| compound | space group | case | functional | remark | result |
|---|---|---|---|---|---|
| electron-induced dipolar dissociation (DD) of an isolated MgCl molecule into Mg⁺ and Cl⁻ | - | - | B2GP-PLYP-D3(BJ)//ωB97X-D3(BJ) | not checked against measurements | thermochemical threshold energy at 0 K 7.27 eV |
| aqueous-phase ligand exchange between [WO₂(H₃SiO₄)(OH)(H₂O)₂] and H₄SiO₄ yielding [WO₂(H₃SiO₄)₂(H₂O)₂] + H₂O | - | ligand, in any protonation state: silicate | ωB97M-V/C-PCM//B3LYP-D4 with no outer waters | not checked against measurements, and ωB97M-V/SMD's mean absolute error on binding constants is 8.1 log units | log10 of the equilibrium constant at 25 °C 2.6 |
| free-standing (0001) film of 8 cation layers cut from layered hexagonal (P63/mmc) AlN | - | indices defined for lattice constants 3.3, 3.3, 4.1 Å, nothing adsorbed | r²SCAN+rVV10 | not checked against measurements | mean bond length in cation layer 1 (counted from the surface, mean of both faces) 1.922 Å; mean bond length in cation layer 2 (counted from the surface, mean of both faces) 1.946 Å; mean bond length in cation layer 3 (counted from the surface, mean of both faces) 1.943 Å; mean bond length in cation layer 4 (counted from the surface, mean of both faces) 1.943 Å |
| argutite (GeO₂) | - | point defect Cl_O, q = +1 | r2SCAN meta-GGA | - | distance from Cl to Ge (the 3 nearest Ge) 2.19 Å |
| TaSi2 | P6222 | dissolved Pt, rich limits set by the pure elements or spontaneous vacancies, ignoring other compounds | optB86b-vdW on r²SCAN geometries | the same calculation in r2SCAN missed its lab check | equilibrium activation energy of diffusion by Si vacancies, from its most stable site (Ta-rich) 2.15 eV; equilibrium activation energy of diffusion by Si vacancies, from its most stable site (Si-rich) 2.83 eV |
| undercoordinated Si atom with three O neighbours near the interface in model 2 of SiO₂ on Si(111) | - | 1.2 Å into the a-SiO₂ from interface 1 | HSE06 hybrid DFT | one site in one model | net spin moment (charge state -1) 0.00 μB; length of the Si atom's shortest bond, to O (charge state -1) 1.728 Å; intrinsic atomic orbital (IAO) charge of the Si atom (charge state -1) 0.82 e |
| C₂H₅(ad) → C₂H₄(ad) + H(ad) on Co/Si-terminated CoSi(100) precovered with 15.4 × 10¹⁴ Si atoms/cm² | - | A = 1.17 nm² | harmonic transition-state theory on r²SCAN+rVV10//rev-vdW-DF2 | the same calculation in rev-vdW-DF2 missed its lab check on clean surfaces' barriers; the surface itself rearranges; the layer rearranges into a higher form than its reference, and a lower one may exist; the energy of spin polarization is rev-vdW-DF2's; the slab's lower magnetic state isn't used | log10 of the forward rate constant in s⁻¹ (200 °C) -5.1; log10 of the forward rate constant in s⁻¹ (300 °C) -2.0; log10 of the forward rate constant in s⁻¹ (400 °C) 0.2; log10 of the backward rate constant in s⁻¹ (300 °C, per site at unit coverages) -3.6 |
| β-Ga₂O₃ (C2/m) with 8.33% Hf occupancy of the Ga sublattice (N_Hf = 3.2×10²¹ cm⁻³) | - | periodically repeated neutral dopants, site with 6 O neighbors, r2SCAN lattice constants of the pristine host, no SOC | LAK on r²SCAN geometries | not checked against measurements | number of free electrons per dopant 1 |